Calculations on MoRh [R-3m, No. 166] ((0001) plane strained biaxially by +2%, remaining dimensions unchanged) with PET-OMAD-S (machine-learned potential) yield a strain energy of 19.54 meV atom⁻¹ and an average in-plane stress (tensile positive) of 10.85 GPa. With MACE-MPA-0 (machine-learned potential), we obtain for α-Si3N4 [P31c] (-2.4% biaxial strain in the (10-10) plane) a strain energy of 18.71 meV atom⁻¹ and an average in-plane stress (tensile positive) of -12.06 GPa. With DFT (PBEsol), we obtain for beta-Ga2O3 [C2/m] (+2% biaxial strain in the (100) plane) a strain energy of 5.822 meV atom⁻¹ and an average in-plane stress (tensile positive) of 4.497 GPa. Calculations on GaInO3 [R32] (+1.5% uniaxial strain along [0001], other dimensions held) with MACE-MPA-0+D3(BJ) (machine-learned potential) yield a strain energy of 2.036 meV atom⁻¹ and an applied uniaxial stress (σ > 0 for tension) of 3.816 GPa. Calculations on ordered InSb0.5As0.5 [P-4m2, No. 115] (biaxially strained by +3% in the (001) plane) with DFT (PBE) (remark: doubtful) yield a strain energy of 9.707 meV atom⁻¹. Calculations on Sc4InN5 [R-3m] (+1.5% biaxial strain in the (0001) plane) with DFT (PBEsol) yield a strain energy of 7.152 meV atom⁻¹ and an average in-plane stress (tensile positive) of 6.728 GPa. With DFT (PBEsol), we obtain for SnZnSeTe [Pm] (-1% biaxial strain in the (001) plane) a strain energy of 1.436 meV atom⁻¹ and an average in-plane stress (tensile positive) of -0.759 GPa. With r2SCAN meta-GGA, we obtain for ordered InTe0.5S0.5 [Fmmm, No. 69] (biaxially strained by -2% in the (100) plane) a strain energy of 3.617 meV atom⁻¹ and an average in-plane stress (tensile positive) of -0.957 GPa. Calculations on ordered Cu2Sb0.25As0.75 [Amm2, No. 38] (biaxially strained by -1% in the (010) plane) with PET-OMAD-S (machine-learned potential) yield a strain energy of 1.512 meV atom⁻¹ and an average in-plane stress (tensile positive) of -1.765 GPa. Calculations on MoAg [P4/mmm, No. 123] ((001) plane strained biaxially by +2.4%, remaining dimensions unchanged) with DFT-LDA (remark: doubtful) yield a strain energy of 28.22 meV atom⁻¹. Calculations on In2PAs [P-4m2] (+0.75% biaxial strain in the (001) plane) with GFN1-xTB (tight binding) yield a strain energy of 0.575 meV atom⁻¹ and an average in-plane stress (tensile positive) of 0.453 GPa. With PET-OMAD-S (machine-learned potential), we obtain for SrHfO3 [P4/mbm, No. 127] (biaxially strained by -1.5% in the (110) plane) a strain energy of 7.660 meV atom⁻¹ and an average in-plane stress (tensile positive) of -6.208 GPa. With DFT-LDA, we obtain for cubic BaZrO3 (uniaxial strain ∥ [111]: +1%) a strain energy of 1.059 meV atom⁻¹ and an applied uniaxial stress (σ > 0 for tension) of 2.333 GPa. Calculations on a freestanding sheet of NiFePBr (uniaxial ΔL/L0 = +1.6% along the in-plane direction orthogonal to a shortest lattice vector) with PET-OMat-S (machine-learned potential) yield a strain energy of 1.019 meV atom⁻¹ and a σ2D (uniaxial, tensile positive) of 0.651 N/m. With SevenNet-l3i5 (machine-learned potential), we obtain for ordered Ga0.625Al0.375N [Cm, No. 8] (uniaxial strain ∥ [001]: +0.75%) a strain energy of 0.522 meV atom⁻¹ and an applied uniaxial stress (σ > 0 for tension) of 1.982 GPa. With SCAN, we obtain for HfZr2TiO8 [C222, No. 21] (sheared by +4.5% between the [010] and [100] axes) a strain energy of 2.626 meV atom⁻¹ and a tangential stress of 1.205 GPa. Calculations on ordered Sn0.125Si0.375Ge0.5 [P-43m, No. 215] ((001) plane strained biaxially by +2%, remaining dimensions unchanged) with DFT (PBE) yield a strain energy of 8.559 meV atom⁻¹ and an average in-plane stress (tensile positive) of 2.610 GPa. With SevenNet-0 (machine-learned potential), we obtain for rock salt SnTe ((001) plane strained biaxially by +3%, remaining dimensions unchanged) a strain energy of 20.34 meV atom⁻¹ and an average in-plane stress (tensile positive) of 3.040 GPa. Calculations on Cd7S3Se2Te2 [Imm2, No. 44] (biaxially strained by +0.5% in the (010) plane) with SevenNet-l3i5 (machine-learned potential) yield a strain energy of 0.314 meV atom⁻¹ and an average in-plane stress (tensile positive) of 0.337 GPa. Calculations on MgZn2O3 [P3m1] (+1.5% biaxial strain in the (0001) plane) with PBE+D3(BJ) yield a strain energy of 3.933 meV atom⁻¹ and an average in-plane stress (tensile positive) of 3.587 GPa. Calculations on wurtzite ZnS (uniaxial strain ∥ [11-20]: -3%) with Stillinger-Weber (force field) yield a strain energy of 4.908 meV atom⁻¹ and an applied uniaxial stress (σ > 0 for tension) of -3.133 GPa. With rigid-ion Morse (force field), we obtain for Ba2SrTi3O9 [Cmmm, No. 65] (uniaxial strain ∥ [100]: -0.8%) a strain energy of 0.616 meV atom⁻¹ and an applied uniaxial stress (σ > 0 for tension) of -1.980 GPa. Calculations on YAlO3 [R-3, No. 148] ((0001) plane strained biaxially by +1.5%, remaining dimensions unchanged) with PET-OMAD-S (machine-learned potential) yield a strain energy of 7.157 meV atom⁻¹ and an average in-plane stress (tensile positive) of 6.577 GPa. With spline MEAM (force field), we obtain for Ti [Fm-3m] (+0.8% uniaxial strain along [110]) a strain energy of 0.368 meV atom⁻¹ and an applied uniaxial stress (σ > 0 for tension) of 0.817 GPa. Calculations on marcasite-type FeSe2 [Pnnm, No. 58] (uniaxial strain ∥ [001]: -1.5%) with MACE-MPA-0 (machine-learned potential) yield a strain energy of 1.319 meV atom⁻¹ and an applied uniaxial stress (σ > 0 for tension) of -1.683 GPa. With MACE-MPA-0+D3(BJ) (machine-learned potential), we obtain for CuAu-ordered AgInSe2 (biaxially strained by +1.5% in the (110) plane) a strain energy of 0.666 meV atom⁻¹ and an average in-plane stress (tensile positive) of 0.259 GPa. With PET-OMAD-S (machine-learned potential), we obtain for ZrTi2NbSi8 [Pm, No. 6] (uniaxial strain ∥ [100]: -1%) a strain energy of 0.797 meV atom⁻¹ and an applied uniaxial stress (σ > 0 for tension) of -1.736 GPa. With rev-vdW-DF2, we obtain for hexagonal Ge2Sb2Te5 [P-3m1, No. 164] ((0001) plane strained biaxially by -3%, remaining dimensions unchanged) a strain energy of 20.00 meV atom⁻¹ and an average in-plane stress (tensile positive) of -3.384 GPa. Calculations on CsMnCl3 [R-3m, No. 166] (uniaxial strain ∥ [1-100]: -3%) with PET-OMat-S (machine-learned potential) (remark: not the ground state) yield a strain energy of 2.263 meV atom⁻¹ and an applied uniaxial stress (σ > 0 for tension) of -0.812 GPa. Calculations on normal spinel MgGa2O4 (biaxially strained by +3% in the (001) plane) with DFT-LDA yield a strain energy of 10.94 meV atom⁻¹ and an average in-plane stress (tensile positive) of 5.789 GPa. With GFN1-xTB (tight binding), we obtain for Si6Ge5C [Cm, No. 8] (sheared by +5.4% between the [001] and [010] axes) a strain energy of 9.300 meV atom⁻¹ and a tangential stress of 2.680 GPa. With DFT (PBEsol), we obtain for Tl2CdGeTe4 [I-42m, No. 121] (under uniaxial strain of +2% in the [001] direction, other dimensions fixed) a strain energy of 1.877 meV atom⁻¹ and an applied uniaxial stress (σ > 0 for tension) of 1.101 GPa.